At the WC level, BaPb₃S₂Se₂ (R-3m) shows an electron effective mass of 0.19 m_0.
At the r²SCAN level, MgCdZnO₃ (P3m1) (-2% biaxial strain in the (11-20) plane) shows an electron effective mass of 0.24 m_0.